r²SCAN+rVV10 predicts that one N2 molecule in amorphous Ta2O5 (at one cell's bottleneck, centred 2.17 Å from the nearest atom of the undisturbed glass, closest contact N to O 2.43 Å, at the transition state) (remark: a learned potential made the glass; what the saddle joins is unconfirmed; the top is approximate, as no saddle converged) has a q_Bader(molecule) of -0.06 e, an intramolecular bond distance of 1.111 angstrom, a largest single-atom displacement of the glass network of 1.79 angstrom and a distortion energy of the glass matrix of 1.84 eV.

LC-ωPBE-D3(BJ)/SMD//B3LYP-D4 with no outer waters and a literature proton hydration energy predicts that the loss of H⁺ from [Mo(OH)3(H2O)3]⁺ to give [Mo(OH)4(H2O)2] in water (remark: the same calculation in ωB97M-V/SMD missed its lab check; the method's mean absolute error on like measurements is 4.1 log units) has an acidity constant pK_a at 25 °C of 4.7.

r²SCAN with HSE06 band edges gives B replacing N in ordered Sc0.125Al0.875N (Cm) (ordered-alloy cell, site 2a, Al coordination number 4, mean interatomic distance to these Al atoms 1.94 Å) (remark: an unsure finite-size correction; the host's gap may be too narrow) an E(4+/3+) - E_VBM of 1.39 eV, an E_CBM - E(4+/3+) of 3.96 eV, an E(3+/+) - E_VBM of 1.64 eV and an E_CBM - E(3+/+) of 3.70 eV.

ωB97M-V//PBE0-D3(BJ) gives the gas-phase reaction HfCl3(SMe) → HfCl3 + SMe (remark: not checked against measurements) a DH_298 (bond dissociation enthalpy) of 367.6 kJ/mol, a reaction Gibbs energy, Δ_rG, at T = 298 K and p = 1 bar of 321 kJ/mol, a reaction Gibbs energy, Δ_rG, at T = 500 K and p = 1 bar of 287 kJ/mol and a reaction Gibbs energy, Δ_rG, at T = 700 K and p = 1 bar of 254 kJ/mol.

optB88-vdW//r²SCAN+rVV10 gives tetrakis(dimethylamido)hafnium adsorbed on a full inhibitor layer of ethanethiol (bound by EtSH → C2H5S* + ½ H2; 6.3 per nm²), less one molecule per cell, on bare Ru(0001) (1.57 nm² cell) (remark: not checked against measurements) a molecular adsorption energy, E(surface + molecule) − E(surface) − E(molecule) of -0.82 eV.

r²SCAN+rVV10 predicts that parallel-stacked bilayer MoS2 in AbA BcB registry (P = 4 GPa along the layer normal, ABC notation starting at the bottom, uppercase for anion sites) (remark: not checked against measurements) has a distance from the top atomic plane of the lower layer to the bottom atomic plane of the upper layer of 2.773 angstrom, a Δφ (electrostatic potential in vacuum, above minus below) of -104.4 mV, a rigid-layer shear mode frequency of 32.8 cm^-1, an out-of-plane rigid-layer mode frequency of 57.7 cm^-1, a VB1–VB2 splitting at K of 115 meV and a V_top − V_bottom (mean electrostatic potential at each layer's atoms) of -101.5 mV.

scalar-relativistic LDA predicts that the Mg + Fe system (two neutral atoms in free space) (ΔE = E_pair − ΣE_atom, lowest electronic state identified) (remark: not checked against measurements) has a pair potential V(r) at r = 1.6 Å of 3.878 eV, a pair potential V(r) at r = 1.8 Å of 1.367 eV, a pair potential V(r) at r = 2 Å of -0.040 eV, a pair potential V(r) at r = 2.2 Å of -0.664 eV and a pair potential V(r) at r = 2.4 Å of -0.856 eV.

r²SCAN-D4//ωB97X-D3(BJ) gives the gas-phase dissociation IrCp(CO)(PH3) → Ir(CO)(PH3) + Cp (remark: not checked against measurements) a bond dissociation energy (BDE) at 0 K of 3.83 eV.

LAK on r²SCAN geometries predicts that a Ga atom (neighbours O at 1.79, 1.81, 1.84 and 1.84 Å; nearest metal In at 2.97 Å; 2.38 Å from the defect) at interstitial H (charge +1; as a hydroxyl; nearest metals Ga at 2.4 Å, Zn at 2.6 Å, Ga at 3.2 Å, In at 3.2 Å and Ga at 3.4 Å) in amorphous InGaZnO4 of low density (4.75 g/cm³) (remark: such values missed their lab check; a learned potential made the glass; includes a lasting rearrangement of the glass) has a ⁷¹Ga NMR quadrupolar coupling parameter C_Q of 15.6 MHz and an electric-field-gradient (EFG) asymmetry η of 0.76.

transition-state theory on r²SCAN+rVV10 predicts that HfCl4 adsorbed on OH-terminated amorphous HfO2 (6.7 OH nm⁻²) (1.19 nm² periodic slab, gas held at 10 Pa) (remark: not checked against measurements; one patch of a glass that a learned potential made) has a log10 θ_eq of the intact molecule at 250 °C, neglecting reactions of 0.0.

PBE0-D3(BJ)//ωB97X-D3(BJ) gives the gas-phase dissociative electron attachment e⁻ + GaCl(OEt) → Ga(OEt) + Cl⁻ (remark: not checked against measurements) a thermochemical threshold at 0 K of -1.28 eV.

r²SCAN-D4//PBE0-D3(BJ) gives the gas-phase reaction SiH2(NMe2)2 + NH3 → SiH2(NH2)(NMe2) + HNMe2 (remark: not checked against measurements; the barrier from the reactants' complex may be much higher) an apparent enthalpy barrier of the single step at 298 K, relative to infinitely separated reactants of 90.6 kJ/mol.

r²SCAN+rVV10 gives one Cu atom on free-standing monolayer h-BN with a four-atom hole (one N and its three neighbours) whose 6 rim atoms each carry one H (at the transition state for passing through) an out-of-plane distance from the centre plane of the sheet of 0.00 angstrom, a Bader charge of Cu of 0.07 e, a Hirshfeld moment on Cu of 0.49 μ_B, a total magnetisation of 1 μ_B, a minimum Cu–N distance of 2.15 angstrom and a deformation energy, E_def, of the 2D sheet of 0.67 eV.

rev-vdW-DF2 gives the CH3CHCH adsorbate on Mo(321) (remark: this method missed its lab check; some starts fell apart, so it may be short-lived) a ΔE_form (ref. CH4(g) and H2(g)) of 1.35 eV.

PBEsol on HSE06 geometries predicts that a pair made of an interstitial O atom and a substitutional N atom in c-silicon (charge 0, spin 1/2, about C1 symmetry, nucleus: O with 2 Si at 1.62 to 1.64 Å, part of the defect, 3.65 Å from the atom with the most spin) has an isotropic ¹⁷O hyperfine constant A_iso of -2.71 MHz, a ¹⁷O anisotropic hfi parameter (A∥ − a)/2 of -0.78 MHz, an e²qQ/h for ¹⁷O of -4.70 MHz and a net spin within the atom's Voronoi cell of 0.009 electrons.

DFT (r2SCAN) predicts that Al5Mo (R-3c) (DFT-r2SCAN optimised crystal structure) has a ⟨v_F⟩ of 6.86 ×10⁵ m/s.

r²SCAN (VASP) gives Al on In's site at the intrinsic stacking fault on (111) in InSb (F-43m) (charge 0) a net atomic charge of Al from Bader analysis, site nearest the fault plane of 1.7 e, a closest aluminum–antimony contact at the position nearest the plane of the fault of 2.707 angstrom, an off-site shift Δr(Al) at the site closest to the fault of 0.01 angstrom, a Bader charge of Al far from the fault of 1.7 e, a smallest aluminum–antimony separation well away from the fault of 2.707 angstrom and a distance of the Al atom from its ideal site in the bulk-like region far from the fault of 0.00 angstrom.

HSE06 on r²SCAN geometries gives an O atom (bonded to 4 In at 2.13 to 2.29 Å) in In2O3 in the amorphous state (defect-free quenched configuration #4) (remark: such values missed their lab check; a learned potential made the glass) a ¹⁷O NMR quadrupolar coupling parameter C_Q of -2.34 MHz.

r²SCAN+rVV10//rev-vdW-DF2 predicts that the reaction AlH(hfac)* → Al(hfac)* + H* on Rh(111) (hfac: hexafluoroacetylacetonate) (remark: this method puts whole depositions too far uphill; the slab's lower magnetic state isn't used) has a ΔE_r (each adsorbed species calculated separately) of 0.02 eV.

LAK + Boltzmann transport with a constant mean free path predicts that LaOs2Si2 (I4/mmm) (DFT-r2SCAN optimised crystal structure) (remark: the same calculation in r2SCAN missed its lab check; so anisotropic that a polycrystal's value can lie far from the mean) has an ordinary low-field Hall coefficient R_H for B ∥ a at 295 K (negative for electrons) of 3.61 ×10⁻¹⁰ m³/C, a low-field ordinary R_H (295 K, H ∥ c) of 2.37 ×10⁻¹⁰ m³/C and a low-field ordinary Hall constant at 295 K, averaged over field directions (positive if hole-like) of 3.19 ×10⁻¹⁰ m³/C.

r²SCAN with HSE06 band edges predicts that Cr replacing Si in alpha-quartz silica (growth conditions chosen to minimise the dopant's formation energy, chemical potentials of -4.49 eV (Cr) and -6.86 eV (Si) referenced to the elements) (remark: an unsure finite-size correction; not checked against measurements) has a ΔE_f(q = +2) with the Fermi energy at the VBM of -1.34 eV and a ΔE_f(q = -2) with the Fermi energy at the VBM of 14.02 eV.

DD-RSH-CAM gives an interstitial Ni atom in α-alumina (R-3c) (remark: a lower state may be missing; this method missed its lab check on levels) a PL FWHM (300 K, hole capture, initial charge +1) of 0.89 eV.

DFT (r2SCAN) predicts that a Si dangling bond (backed by two Si and one O) near the interface of SiO2 on Si(001) (1.2 Å into the Si from interface 1, total charge 0, reaction: Si• + HF → Si-F + H) (remark: one path at one site in one model; the released atom ends up bonded, not free; more than one step, with one saddle converged; only H's modes are counted, with one too many at the saddle; not checked against measurements) has a ZPE correction to the forward barrier (H) of -0.203 eV, a zero-point energy of the transition state minus that of the reactant state, with deuterium of -0.144 eV, a ΔZPE‡_rev (H) of -0.104 eV, a ΔZPE‡_rev (D) of -0.073 eV, a ΔZPE of reaction for H of -0.099 eV and a ΔE_ZPE (reaction, D) of -0.070 eV.

HSE06 ΔSCF on r²SCAN+rVV10 geometries gives a C atom (bonded to 3 H and Al, and to Si of the surface; one of 2 alike) of intact adsorbed AlMe3 on bare β-Si3N4(0001) (coverage 0.67 per nm²) (remark: not checked against measurements; the surface is metastable, as it has a lower form; at best metastable, as a reacted form is lower) a C 1s binding energy shift relative to C bonded to 3 H and Al in gas-phase trimethylaluminum of 0.85 eV.